BaSrZr2O6 (space group P4/mmm) by GGA-PBEsol -> theoretical density 5.841 g/cm³, a-axis length 4.152 Å
rhombohedral ReSSe (space group R3m, rhombohedral) by PBE+D3(BJ) -> theoretical density 9.204 g/cm³, average nearest-neighbor distance 2.437 Å, a-axis length 3.133 Å, lattice parameter c 18.92 Å, average distance from the Re site to its 6 nearest neighbors 2.474 Å
trigonal ordered PbSe0.5Te0.5 (space group P3m1, trigonal) by GGA-PBE -> theoretical density 6.276 g/cm³, average nearest-neighbor distance 3.027 Å, a-axis length 5.374 Å, lattice parameter c 6.568 Å, average distance from the Pb site to its 4 nearest neighbors 3.098 Å
monoclinic MnMgO2 (space group C2/m, monoclinic) by GGA-PBE -> theoretical density 4.480 g/cm³, average nearest-neighbor distance 2.143 Å, a-axis length 5.266 Å, lattice constant b 3.081 Å, lattice parameter c 5.379 Å, angle between the a and c axes of the conventional cell 109.1 deg